{"compound": "amorphous Ga-Zn oxide (Ga:Zn = 5:1)", "system": "Ga atom (neighbours O at 1.83, 1.85, 1.88 and 2.03 Å; nearest metal Ga at 3.01 Å; 2.77 Å from the defect) at an O vacancy (charge +2; the missing O was bonded to 3 Ga and 1 Zn; nearest metals Ga at 2.1 Å, Ga at 2.3 Å, Ga at 2.8 Å, Zn at 2.9 Å and Ga at 3.1 Å)", "method": "LAK on r2SCAN geometries", "remark": "such values missed their lab check; a learned potential made the glass; includes a lasting rearrangement of the glass", "⁷¹Ga C_Q [MHz]": 30.3, "quadrupolar asymmetry parameter ηQ": 0.24}
{"compound": "α-quartz SiO2", "system": "Cu at the Si position (Cu_{Si})", "method": "HSE06", "distance between Cu and its nearest neighbor O in the -2 charge state [Å]": 1.86, "off-center distance of the Cu dopant, charge state -2 [Å]": 0.29}
{"compound": "gas-phase dissociation GeMe → Ge + CH3", "method": "r2SCAN-D4//ωB97X-D3(BJ)", "remark": "not checked against measurements; an atom's spin-orbit lowering may be too small", "bond strength (BDE, 0 K) [eV]": 2.50}
{"compound": "half-Heusler MgAuSn", "space_group": "F-43m, No. 216", "system": "r2SCAN-relaxed structure", "method": "r2SCAN + spin-orbit coupling + Boltzmann transport with a constant relaxation time", "remark": "the same calculation in r2SCAN missed its lab check on Hall coefficients for a constant mean free path", "normal Hall coefficient at 295 K (low field, negative for n-type conduction) [×10⁻¹⁰ m³/C]": 2.16}
{"compound": "HfSiO4", "space_group": "I41/amd", "system": "Sn on Si's site", "method": "DD-RSH-CAM", "remark": "this charge state isn't settled", "distance between Sn and its nearest neighbor O in the +2 charge state [Å]": 1.85, "off-center distance of the Sn dopant, charge state +2 [Å]": 1.12, "distance between Sn and its nearest neighbor O in the +1 charge state [Å]": 1.83, "off-center distance of the Sn dopant, charge state +1 [Å]": 0.38, "distance between Sn and its nearest neighbor O in the 0 charge state [Å]": 1.87, "off-center distance of the Sn dopant, charge state 0 [Å]": 0.00}
{"compound": "GaN(0001), with three Cl for every four top Ga atoms", "system": "band of the Ga-Cl stretch of Cl bonded to Ga (mixed with the motion of the slab's own bonds; 3 modes per cell), A_cell = 1.0 nm²", "method": "rev-vdW-DF2", "remark": "the slab has an unscreened polarization field", "d_avg of the bonds involved in the stretching mode [Å]": 2.187}
{"compound": "amorphous HfO2 surface with an OH density of 6.7 nm⁻²", "system": "reaction [C6H6N]* + Hf(OtBu)4 → OtBu* + [C6H6N]Hf(OtBu)3 (Hf(OtBu)4 = tetrakis(tert-butoxo)hafnium) at a full inhibitor layer of aniline (bound by aniline + OH* → C6H6N* + H2O; 4.2 per nm²), less one molecule per cell,, slab cell with a surface area of 1.19 nm²", "method": "rev-vdW-DF2//r2SCAN+rVV10", "remark": "not checked against measurements; an unconfirmed saddle; one patch of a glass that a learned potential made", "apparent barrier (transition state vs. separated reactants) [eV]": 1.16}
{"compound": "gas-phase dissociative ionization e⁻ + SiCl2(SMe) → SiCl2 + SMe⁺ + 2 e⁻", "method": "CCSD(T)//ωB97X-D3(BJ)", "remark": "not checked against measurements", "thermodynamic threshold (T = 0 K) [eV]": 11.10}
{"compound": "polar orthorhombic (Pca21) HfO2 with Ba on 9.38% of the cation sites and compensating vacancies on 4.69% of the O sites", "system": "σ = 0, Hf29Ba3O61 SQS (one configuration), monodomain, direction 1 = longest axis, direction 3 = +P defined from the fluorite structure", "method": "PBEsol", "remark": "not checked against measurements; a more distorted form of the stress-free polar phase is lower", "piezoelectric constant e33 [C m⁻²]": -1.65, "piezoelectric constant e31 [C m⁻²]": -1.64, "piezoelectric constant e32 [C m⁻²]": -1.74, "piezoelectric constant e15 [C m⁻²]": -0.23, "piezoelectric constant e24 [C m⁻²]": 0.36}
{"compound": "hydroxylated (0001) surface of α-Al2O3 at a bridging OH coverage of 15.3 nm⁻²", "system": "band of the bend of OH bonded to two Al and Hf (the higher in wavenumber of 2 such; 2 modes per cell) at the reacting site before the step O-H* + O-HfCl3* → (O)2HfCl2* + HCl (earlier: HfCl4 binds at O-H and loses Cl as HCl), A_cell = 1.4 nm²", "method": "r2SCAN+rVV10", "remark": "such values missed their lab check in r2SCAN+rVV10", "minimum harmonic wavenumber among the band's modes [cm⁻¹]": 1101, "position of the band's highest-lying mode in the harmonic approximation [cm⁻¹]": 1112}
{"compound": "amorphous InGaZnO4", "system": "O atom (bonded to 1 Ga and 2 Zn; 3.48 Å from the defect) at an O vacancy holding one H (charge -1; as H on metal; the missing O was bonded to 1 Ga and 2 Zn; nearest metals Ga at 1.8 Å, Zn at 2.1 Å, In at 2.5 Å, Zn at 3.0 Å and Zn at 3.4 Å)", "method": "r²SCAN", "remark": "such values missed their lab check; a learned potential made the glass; metals trap two of the electrons, and in HSE06 such forms are almost never as stable as charge +1; includes a lasting rearrangement of the glass", "¹⁷O C_Q [MHz]": 4.84, "quadrupolar asymmetry parameter ηQ": 0.48}
{"compound": "a-InGaO (In:Ga = 1:5)", "system": "H atom (neighbours Ga at 1.64 Å (which has 4 O), Ga at 1.83 Å (4 O); nearest O at 2.41 and 2.60 Å) at an O vacancy holding one H (charge 0; as H on metal; the missing O was bonded to 3 Ga; nearest metals Ga at 1.7 Å, Ga at 1.9 Å, Ga at 2.2 Å, In at 3.1 Å and Ga at 3.4 Å)", "method": "HSE06 on r2SCAN geometries", "remark": "not checked against measurements; a learned potential made the glass; this form is never the stable one in HSE06", "isotropic ¹H HFCC [MHz]": 11.4, "¹H HFCC (smallest-magnitude principal component) [MHz]": 9.5, "¹H hyperfine interaction along the principal axis of second-strongest coupling [MHz]": 10.3, "¹H hyperfine coupling tensor principal component (largest in magnitude) [MHz]": 14.3}
{"compound": "the reaction CH3N(C)CH2CNCH3* + O* → CH3N(C)CH2CNCH2* + OH* on Ni(111)", "method": "harmonic transition-state theory on r2SCAN+rVV10//rev-vdW-DF2", "remark": "the same calculation in rev-vdW-DF2 missed its lab check on barriers", "lg(kf/s⁻¹) at 200 °C, site-normalised, unit coverages": 2.5, "lg(kf/s⁻¹) at 300 °C, site-normalised, unit coverages": 4.3, "lg(kf/s⁻¹) at 400 °C, site-normalised, unit coverages": 5.5, "log10 kb (s⁻¹ per site, unit coverages) at 300 °C": 8.7}
{"compound": "polar orthorhombic (Pca21) Hf0.5Zr0.5O2 with Mg on 6.25% of the cation sites and compensating vacancies on 3.12% of the O sites", "system": "(111) film at 0% biaxial strain, one quasi-random Hf15Zr15Mg2O62 cell", "method": "r2SCAN+rVV10", "mean Mg charge state from Bader partitioning, positive for electron loss [e]": 1.77, "mean Hf charge state from Bader partitioning, positive for electron loss [e]": 2.72, "mean Zr charge state from Bader partitioning, positive for electron loss [e]": 2.69, "mean O charge state from Bader partitioning, positive for electron loss [e]": -1.37}
{"compound": "reaction NH3* → NH2* + H* on Ru/Si-terminated CsCl-type RuSi(110)", "method": "rev-vdW-DF2", "remark": "this method missed its lab check", "energy barrier for the surface reaction from the adsorbed initial state [eV]": 1.44, "saddle-point energy with respect to the gaseous reactant [eV]": 0.45}
{"compound": "CH3CHNCH3(ads) on Cu(111)", "method": "optB88-vdW//rev-vdW-DF2", "remark": "the same calculation in rev-vdW-DF2 missed its lab check", "adsorption energy ΔE_ads (exothermic negative) [eV]": -0.79, "formation energy relative to CH4(g), NH3(g) and H2(g) [eV]": 2.62}
{"compound": "the reaction Rh(acac)(CO)2(g) + 19/2 O3(g) → Rh(s) + 3 CO2(g) + 4 CO(g) + 19/2 O2(g) + 7/2 H2O(g)", "system": "acac: acetylacetonate", "method": "ωB97M(2) with measured sublimation enthalpies", "remark": "the same calculation in ωB97M-V missed its lab check", "enthalpy change of the reaction at 298 K [eV]": -35.88}
{"compound": "isolated neutral Zn–Ta atom pair", "system": "in the lowest electronic state located", "method": "scalar-relativistic r2SCAN", "energy of the HOMO with the atoms 0.8 Å apart [eV]": -3.88, "energy of the HOMO with the atoms 0.9 Å apart [eV]": -4.37, "energy of the HOMO with the atoms 1 Å apart [eV]": -4.45, "energy of the HOMO with the atoms 1.1 Å apart [eV]": -4.50, "energy of the HOMO with the atoms 1.2 Å apart [eV]": -4.53, "energy of the HOMO with the atoms 1.3 Å apart [eV]": -4.54}
{"compound": "Br atom elimination from SnFBr upon gas-phase electron capture to leave the SnF⁻ anion", "method": "CCSD(T)//ωB97X-D3(BJ)", "remark": "not checked against measurements", "thermodynamic threshold (T = 0 K) [eV]": 2.33}
{"compound": "a-InGaZnO (In:Ga:Zn = 3:1:2)", "system": "O atom (neighbours Zn at 1.84 Å (which has 3 O), Zn at 1.97 Å (4 O), In at 2.00 Å (4 O); 3.33 Å from the defect) at an O vacancy (charge +1; the missing O was bonded to 1 In, 1 Ga and 2 Zn; nearest metals In at 1.8 Å, Zn at 2.2 Å, Zn at 2.6 Å, Ga at 3.0 Å and Ga at 3.6 Å)", "method": "HSE06 on r2SCAN geometries", "remark": "a learned potential made the glass; this form is never the stable one in HSE06", "s contribution to the local spin moment in the PAW sphere [electrons]": 0.003, "np↑ − np↓ within the atomic PAW sphere [electrons]": 0.041}
{"compound": "Cu2O(100) with 5.6 bridging OH per nm² (a model of copper's native oxide), carrying the product of Ru(EtCp)2 → C14H17Ru* + H* (by C-H scission, and then H2O leaves to the gas, taking the surface's OH with it)", "system": "H2 adsorbed, 1.43 nm² slab cell, gas phase at 10 Pa", "method": "transition-state theory on r2SCAN+rVV10", "remark": "not checked against measurements; the precursor's own reaction is doubtful; the reference surface relaxed to a lower form", "log₁₀ of the equilibrium fractional surface coverage of the undissociated molecule at 250 °C, reactions excluded": -7.9}
{"compound": "Ru (0001), bare", "system": "reaction Hf(NMe2)4 → Hf(NMe2)3* + NMe2* (Hf(NMe2)4 = tetrakis(dimethylamido)hafnium) at a full inhibitor layer of pivalic acid (bound by tBuCOOH → C5H9O2* + ½ H2; 3.8 per nm²), 1.57 nm² slab cell, gas phase at 10 Pa", "method": "transition-state theory on r2SCAN+rVV10", "remark": "not checked against measurements; from a constrained structure, not a true saddle; the final products' energy is unknown; with estimated vibrations", "log10 of the site-normalized net reaction rate in s⁻¹ at 150 °C, with competing channels neglected": -62.6, "log10 of the site-normalized net reaction rate in s⁻¹ at 250 °C, with competing channels neglected": -51.9, "log10 of the site-normalized net reaction rate in s⁻¹ at 350 °C, with competing channels neglected": -44.6}
{"compound": "AlN(0001) slab in which three of every four top aluminum atoms carry NH2 and the fourth carries NH3", "system": "reaction N-H* + RuCpEt(CO)2 → N-Ru(C5H5)(CO)2* + C2H6 (RuCpEt(CO)2 = dicarbonyl(cyclopentadienyl)(ethyl)ruthenium), slab cell with a surface area of 1.00 nm²", "method": "rev-vdW-DF2//r2SCAN+rVV10", "remark": "r2SCAN+rVV10 missed its lab check on barriers; a lower path may exist; the polar slab has an unscreened field", "activation energy Ea referenced to the adsorbed state [eV]": 2.80, "apparent barrier (transition state vs. separated reactants) [eV]": 2.27}
{"compound": "cubic BN", "space_group": "F-43m, No. 216", "system": "1/2[1-10](111) slip, shuffle set, free-electron concentration of 2×10²⁰ cm⁻³", "method": "LDA on r2SCAN geometries", "remark": "not checked against measurements", "γus (normal relaxation only) [mJ/m²]": 7240}